| crystal | case | theory | remark | core-level Mo 3d5/2 binding energy (from the Fermi level, calibrated to one measured line) [eV] | core-level Mo 3d5/2 binding-energy shift (relative to the substrate's own line) [eV] |
|---|---|---|---|---|---|
| (110) surface of molybdenum with a 2×1 superstructure of oxygen in threefold hollows at half-monolayer coverage | surface Mo atom (bonded to 2 O and 10 Mo, and to F of the adsorbate; 1.1 Å below the adsorbate-free surface's top heavy atom) beside reacted ClF3 (split into Cl (on Mo) and 3 × F (on Mo)), surface coverage 0.89 nm⁻² | RPBE ΔSCF on r2SCAN+rVV10 geometries | its lab check passed, but had no case like this; other products may be lower | 228.38 | 0.48 |